Calculated properties

compound, space group, case, functional, remark, result
reaction Al(C2H5)* → Al* + C2H5* on Al-terminated γ-TiAl(110), -, -, r²SCAN+rVV10//rev-vdW-DF2, this method puts whole depositions too far uphill; the slab's lower magnetic state isn't used, reaction energy (each species adsorbed separately) 1.23 eV
amorphous In-Ga-Zn oxide (In:Ga:Zn = 1:1:2), -, "Zn atom (neighbours O at 1.99, 2.08, 2.13 and 2.23 Å; H at 1.74 Å; nearest metal In at 3.02 Å; 1.74 Å from the defect) at an O vacancy holding one H (charge 0; as H on metal; the missing O was bonded to 1 In and 3 Zn; nearest metals Zn at 1.7 Å, In at 1.9 Å, Zn at 2.1 Å, Zn at 2.6 Å and Zn at 3.5 Å)", r2SCAN meta-GGA, not checked against measurements; a learned potential made the glass; it may ionize in a larger cell; the isotropic part lacks core polarization; this form is never the stable one in HSE06, isotropic ⁶⁷Zn hyperfine coupling 68.1 MHz; principal ⁶⁷Zn hyperfine value (smallest in size) 65.0 MHz; principal ⁶⁷Zn hyperfine value (middle in size) 65.8 MHz; principal ⁶⁷Zn hyperfine value (largest in size) 73.6 MHz
α-quartz GeO₂, "P3₁21, no. 152", "substitutional N on the O site (N_{O}), charge 0, spin 1/2, about C1 symmetry, nucleus: O with 2 Ge at 1.74 to 1.75 Å, 2.98 Å from the atom with the most spin", PBEsol on HSE06 geometries, -, isotropic ¹⁷O hyperfine coupling a 0.90 MHz; axial ¹⁷O hyperfine coupling b (A∥ = a + 2b) -4.36 MHz; quadrupole coupling eQVzz/h of ¹⁷O -7.30 MHz; net spin on the atom (in its Voronoi cell) 0.024 electrons
non-crystalline InGaZnO₄, -, "Zn atom (with a share of the trapped electrons; neighbours O at 2.02, 2.05 and 2.08 Å; nearest metal Ga at 2.50 Å; 1.48 Å from the defect) at an O vacancy (charge 0; the missing O was bonded to 1 Ga and 2 Zn; nearest metals Ga at 1.5 Å, Zn at 1.5 Å, Zn at 2.2 Å, Ga at 3.2 Å and Ga at 3.6 Å)", r2SCAN meta-GGA, a learned potential made the glass, gain of s electrons in the atom's sphere (relative to the same atom without the defect) 0.08
gaseous MoO2F⁻, -, "singlet, anion of: fluorodioxomolybdenum", B2GP-PLYP-D3(BJ)//ωB97X-D3(BJ), -, electronic energy of the triplet relative to the singlet 0.24 eV
"slab model of the monoclinic Hf₀.₅Zr₀.₅O₂ (110) surface (P21/c, free-standing, 8 cation layers)", -, "clean slab, Hf planes alternating with Zr planes, in-plane lattice optimized, areas referred to the as-cut slab", one-shot HSE06 on r²SCAN+rVV10 orbitals and geometries, not checked against measurements, surface energy (mean of both faces) 1.40 J/m²; energy relative to the bulk monoclinic (P21/c) phase 418.5 meV per cation; energy of the crystal that it was cut from relative to the bulk monoclinic (P21/c) phase 0.1 meV per cation
the gas-phase dissociative ionization e⁻ + PH2(OiPr) → PH2⁺ + OiPr + 2 e⁻, -, -, PBE0-D3(BJ)//ωB97X-D3(BJ), not checked against measurements, thermochemical threshold energy at 0 K 13.22 eV
tetragonal perovskite BaTiO₃, -, substitutional Mg on the Ti site (Mg_{Ti}), r2SCAN meta-GGA, the perfect host is probably unstable at 0 K, "distance from the Mg atom to its nearest neighbour, O (charge 0) 1.95 Å; displacement of the Mg atom from the lattice site (charge 0) 0.42 Å; distance from the Mg atom to its nearest neighbour, O (charge -1) 2.07 Å; displacement of the Mg atom from the lattice site (charge -1) 0.16 Å; distance from the Mg atom to its nearest neighbour, O (charge -2) 2.07 Å; displacement of the Mg atom from the lattice site (charge -2) 0.09 Å"
beta-Si₃N₄, "P6₃/m, no. 176", "vacancy-Mg pair (V_{N}–Mg_{Si}), minimum-energy configuration at every charge state", HSE06 hybrid DFT, not checked against measurements, "relaxation volume (charge +1, Fermi level at the valence band top) 10.8 Å³; relaxation volume (charge +1, Fermi level at the conduction band bottom) 13.0 Å³; slope of the formation energy with tensile biaxial strain in the (001) plane (charge +1, Fermi level at the valence band top) -323 meV/%; slope of the formation energy with tensile strain under uniaxial stress along [100] (charge +1, Fermi level at the valence band top, minimum over orientations) -133 meV/%; slope of the formation energy with tensile strain under uniaxial stress along [100] (charge +1, Fermi level at the valence band top, maximum over orientations) -25 meV/%"
cyclo[CH₂CH₂CH₂CH₂CH₂]* → cyclo[CH₂CH₂CH₂CH₂CH]* + H* on Si-terminated C54-TiSi₂(111), -, -, rev-vdW-DF2, this method missed its lab check, activation barrier from the adsorbed reactant 1.43 eV; energy of the transition state relative to the gas-phase reactant 1.02 eV
unsupported (111) nanosheet comprising 5 cationic layers of orthorhombic Pbcn-ZrO₂, -, "indexed with a = 5.0 Å, b = 5.6 Å, c = 5.2 Å, coverage of 2 H₂O per 48 Å² on each surface", r²SCAN on r²SCAN+rVV10 geometries, not checked against measurements; the Pbcn crystal isn't quite a minimum; it may have no barrier to the lower form; only metastable, energy relative to the bulk monoclinic (P21/c) phase and free H2O at 0 K 194.9 meV per cation
gas-phase reaction MoO₂Cl₂ + SiH₃N(CH₃)₂ → MoO₂(N(CH₃)₂)Cl + SiH₃Cl, -, -, ωB97M-V//ωB97X-D3(BJ), -, Eckart tunneling factor at the highest transition state (100 °C) 1; Eckart tunneling factor at the highest transition state (200 °C) 1; Eckart tunneling factor at the highest transition state (300 °C) 1; Eckart tunneling factor at the highest transition state (400 °C) 1
hydrogenated amorphous silicon carbonitride (SiCN:H) with 21% H (modelled as Si46N32C26H28), -, one He atom, transition-state theory on r²SCAN on r²SCAN+rVV10 geometries, not checked against measurements; the glass is a bond-switching model; uncertain by an order of magnitude or more; a real film may be far more permeable, "log10 of the permeability in mol/(m s Pa) (dilute gas, 25 °C, median over 5 cells) -25.3; log10 of the permeability in mol/(m s Pa) (dilute gas, 200 °C, median over 5 cells) -20.9; log10 of the permeability in mol/(m s Pa) (dilute gas, 400 °C, median over 5 cells) -18.6"
interstitial Cl in amorphous In-Ga-Zn oxide (In:Ga:Zn = 1:1:4), -, "charge -1, as a chloride ion, with Cl bonded to Zn at 2.42 Å, In at 2.60 Å, Zn at 2.71 Å", r2SCAN meta-GGA, a learned potential made the glass, "highest harmonic wavenumber of the defect's atoms, with the host held 244 cm-1; Bader charge of that Cl -0.68 e"
dissociation of adsorbed HCN into CN* and H* on Si-terminated t-MoSi₂(112) (tetragonal), -, -, optB88-vdW//rev-vdW-DF2, not checked against measurements; the surface itself rearranges, reaction energy (each species adsorbed separately) 0.12 eV
gaseous InBr3(CO), -, name: tribromo(carbonyl)indium, ωB97M-V//ωB97X-D3(BJ), -, In 5s share of the extra electron's orbital in the fragmented anion 37 %; Br 4p share of the extra electron's orbital in the fragmented anion 37 %; In 5p share of the extra electron's orbital in the fragmented anion 19 %; share of the extra electron's orbital in the fragmented anion that lies outside the free atoms' occupied shells 6 %; root-mean-square radius of the extra electron's orbital in the fragmented anion 2.3 Å
native copper oxide modeled as Cu₂O(100) with 5.6 bridging OH nm⁻², -, "tricarbonyl(trimethylenemethane)ruthenium adsorbed on a full inhibitor layer of butanethiol (bound by BuSH + OH* → C4H9S* + H2O; 5.6 per nm²), lateral cell area: 1.43 nm²", rev-vdW-DF2//r²SCAN+rVV10, not checked against measurements, molecular adsorption energy (negative if bound) -0.32 eV
hydrogenated amorphous silicon carbonitride (SiCN:H) with 39% H (modelled as Si36N22C28H54), -, "reaction Si-N + NH3 → Si-NH2 + H-N of one molecule with one Si-N bond, at one 1.77 Å bond picked for a low transition state, with the attacked Si bonded to 3 N and 1 C, and the leaving N to 3 Si at angles of 118° and 122° to the bond", r²SCAN+rVV10, "barely checked against measurements; the glass is a bond-switching model; probably about 0.2 eV too low, to judge by coupled cluster on molecules", transition-state energy (relative to the free gas and the empty glass) 0.80 eV; activation barrier (from the molecule's lowest state beside the bond) 1.20 eV
the gas-phase dissociative ionization e⁻ + RuO3F2 → RuO3F⁺ + F + 2 e⁻, -, -, B2GP-PLYP-D3(BJ)//ωB97X-D3(BJ), not checked against measurements; the double hybrid and the other functionals disagree, thermochemical threshold energy at 0 K 10.14 eV
CH₂CCHCCH on Al-terminated θ-CuAl₂(001), -, -, rev-vdW-DF2, -, shortest bond from adsorbate C to surface Al 2.00 Å; longest C-H bond length within the adsorbate 1.11 Å; longest C-C bond length within the adsorbate 1.44 Å
gas-phase reaction PbH2 → PbH + H, -, -, PBE0-D3(BJ), -, Pb-H distance to the leaving ligand in the reactant 1.840 Å; total Wiberg-Mayer bond order to the leaving ligand 0.97; relaxed force constant of the bond that breaks 156 N/m; Bader charge on the leaving ligand in the reactant -0.37 e; electronic dissociation energy to unrelaxed fragments 251 kJ/mol
glassy AlN, -, "reaction Al-N + NH3 → Al-NH2 + H-N of one molecule with one Al-N bond, at one 2.06 Å bond picked as typical, with the attacked Al bonded to 4 N, and the leaving N to 5 Al at angles of 90°, 96°, 110° and 154° to the bond", rev-vdW-DF2 on r²SCAN+rVV10 geometries, the same calculation in r2SCAN+rVV10 missed its lab check on reaction energies; a learned potential made the glass; other bonds change too; the search is unsure in glasses with a metal; the molecule falls apart with no barrier; includes a lasting rearrangement of the glass, "reaction energy (from the free gas and the empty glass, negative if favourable) 3.30 eV"
reaction Zr(Cp)* → Zr(cyclo[CCHCHCHCH])* + H* on Si-terminated ZrSi2(021) (axes c < a < b), -, -, r²SCAN+rVV10//rev-vdW-DF2, the same calculation in rev-vdW-DF2 missed its lab check, activation barrier from the adsorbed reactant 1.88 eV
"HfO₂:(Y,Nb) in the polar Pca2₁ phase, on 6.25% and 6.25% of cation sites respectively", -, "zero stress, one Hf₂₈Y₂Nb₂O₆₄ SQS supercell, best unconstrained minimum-energy path found for switching 32 f.u.", r2SCAN meta-GGA, not checked against measurements, switching barrier 61.3 meV per formula unit
low quartz (SiO₂), -, "H-F pair (Hᵢ–F_{O}), charge 0, C1 symmetry, atom: the defect's H, with 1 Si as neighbours", r2SCAN meta-GGA, -, "single-atom (Einstein) wavenumber (stiffest axis, with all other atoms held) 2477 cm-1; single-atom (Einstein) wavenumber (middle axis, with all other atoms held) 931 cm-1; single-atom (Einstein) wavenumber (softest axis, with all other atoms held) 892 cm-1"
third transition state in the aqueous cleavage of the Al-O bond of Al(OH)2(H2O)-OAl(OH)2(H2O) (a cluster model of Al2O3) by H2O2 (keeping its O-O bond), -, "3 further explicit waters, etchant at 1 mol/L, a path on which the metal first binds the new group; at this point: Al-O breaks", ωB97M-V/SMD//B3LYP-D4, -, Al-O Wiberg bond order (bond to the leaving group) 0.13; intrinsic atomic orbital charge on the central Al 1.51 e; intrinsic atomic orbital charge on the leaving O -0.89 e
Si dangling bond (backed by two O and one Si) with added F near the interface of SiO2 on Si0.75Ge0.25(110) strained to Si, -, "1.4 Å deep in a-SiO₂, measured from interface 1", HISS, "one site in one model; the site was built around H, so may be tight; a lower structure may be missing; not checked against measurements", "passivation reaction energy (negative if exothermic) exchanging atoms with F2 molecules (Fermi level at mid-gap of Si0.75Ge0.25) -6.03 eV; passivation reaction energy (negative if exothermic) from HF, releasing 1/2 H2 (Fermi level at mid-gap of Si0.75Ge0.25) -2.99 eV"
"near-interfacial V_O defect containing 2 added F atoms, a-HfO₂ on a-InGaZnO₄", -, "0.0 Å deep in a-HfO₂, measured from interface 1", HSE06 hybrid DFT, one site in one model; includes a wider rearrangement of the stack; a lower structure may be missing; not checked against measurements, "passivation reaction energy (negative if exothermic) exchanging atoms with F2 molecules (Fermi level at mid-gap of amorphous InGaZnO4) -4.36 eV; passivation reaction energy (negative if exothermic) from 2 HF, releasing H2 (Fermi level at mid-gap of amorphous InGaZnO4) 1.45 eV"
SiF₄ on an a-HfO₂ surface with an OH density of 6.7 nm⁻², -, molecularly adsorbed at 0.84 per nm², r²SCAN+rVV10, "one small patch, and a learned potential made the glass", deformation energy of the surface 2.00 eV; deformation energy of the adsorbate 3.83 eV; interaction energy of the deformed adsorbate and surface -7.47 eV; nonlocal dispersion term of the adsorption energy -0.36 eV; zero-point energy change on adsorption 0.03 eV; highest harmonic wavenumber of the adsorbate 824 cm-1
dissociative ionization of gaseous Zr(NH₂) by electron impact yielding Zr⁺ + NH₂ + 2 e⁻, -, -, ωB97M-V//ωB97X-D3(BJ), not checked against measurements; a ground state's spin is unsure; an atom's spin-orbit lowering may be too small, thermochemical threshold energy at 0 K 10.52 eV
an isolated pair of neutral Sb and Bi atoms, -, "lowest electronic state found, relative to the separate atoms", scalar-relativistic ωB97M-V, "not checked against measurements; lacks spin-orbit coupling, which matters here", interaction energy (2 Å apart) 2.849 eV; interaction energy (2.2 Å apart) -0.831 eV; interaction energy (2.4 Å apart) -2.099 eV
hexagonal SiC, "P6₃mc, no. 186", "4H phase, sheared along [0001] on (112̄0), remaining stresses zero", HSE06 on r²SCAN geometries, past the first instability in r2SCAN; on a coarse k-mesh that may miss the band edges, band gap (at r2SCAN's highest stress) 0.15 eV